First-principles data

Crystal & Space group & Case & Functional & Remark & Result & lab value \\
\hline
NaVOCl4 & C2 & - & r2SCAN+D3(BJ) & doubtful & electron effective mass 2.93 m₀ & - \\
MnP-type nickel monosilicide & - & -1% [100] uniaxial strain & HSE12 & - & calculated band gap E$_g$ 0.00 eV & unstrained NiSi (Pnma): band gap = 0 eV (metallic, no gap) \\
Ga2AlP2As & P3m1 & +3.6% biaxial strain in the (0001) plane, other dimensions held & PBEsol+D3(BJ) & - & E$_{strain}$ 32.80 meV atom⁻¹; average in-plane normal stress (+ tensile, − compressive) 6.459 GPa & - \\
Cu2NiSiO4 & P2/m & +0.8% uniaxial strain along [001] & r2SCAN & - & magnetization M 0.25 μ_B/atom & - \\
Hf2GaBi3 & P-4m2 & -3% biaxial strain in the (001) plane & PET-MAD-S 1.6 (machine-learned potential) & - & frequency of the lowest Γ-point optical mode (negative values denote imaginary frequencies) 57.06 cm-1 & - \\
ordered AlTlS$_{0.5}$Se$_{1.5}$ & P3m1 & biaxially strained by -3% in the (0001) plane & optPBE-vdW & - & frequency of the lowest Γ-point optical mode (negative values denote imaginary frequencies) 29.33 cm-1 & - \\
Ba$_2$SrPbS$_4$ & P2/m & using the Ba$_2$SrPbSe$_4$ cell parameters & AM05 & - & calculated lowest direct bandgap 2.394 eV & - \\
Cd4ZnS5 & I-4m2 & - & r2SCAN & without LO-TO splitting & highest Γ-point phonon frequency 304 cm-1 & - \\
Y$_2$In$_2$AlN$_5$ & R-3m & [0001], [11-20] shear strain component = +4.5% & r2SCAN & without LO-TO splitting & highest Γ-point phonon frequency 648 cm-1 & - \\
4H hexagonal elemental silver & - & -1.2% [11-20] uniaxial strain & TM & - & calculated band gap E$_g$ 0.00 eV & unstrained Ag (Fm-3m): band gap = 0 eV (a metal, no gap) \\
CuAsS & P-3m1 & - & PET-OMat-S (machine-learned potential) & - & C$_{44}$ 21.93 GPa; Voigt-Reuss-Hill Poisson ratio ν$_{VRH}$ 0.343; aggregate compressional wave velocity V$_P$ 4.585 km/s; S-wave velocity of the polycrystalline material 2.243 km/s; Debye temperature derived from elastic moduli 277.9 K & - \\
V$_3$AuCu & I4mm & - & PET-OMat-S (machine-learned potential) & - & K$_0$ 169 GPa & - \\